triclinic BaSn₂VF₈ (space group #2); r2SCAN+U; main component Vzz of the EFG tensor at Ba: 16.0 ×10²¹ V/m²; (Vxx − Vyy)/Vzz at the Ba site: 0.62; unsigned quadrupole coupling constant (QCC) of Ba: 91.3 MHz; maximum barium nuclear quadrupole resonance (NQR) frequency: 48.5 MHz; main component Vzz of the EFG tensor at Sn: -19.3 ×10²¹ V/m²; (Vxx − Vyy)/Vzz at the Sn site: 0.18